Simulation summary

optB86b-vdW on r2SCAN geometries gives V migration by the vacancy mechanism in Ni2Al3 (P-3m1) (on Al's site, paired with a vacancy of Al) (remark: the same calculation in r2SCAN missed its lab check; an upper bound) a Q at fixed vacancy concentration of 0.60 eV.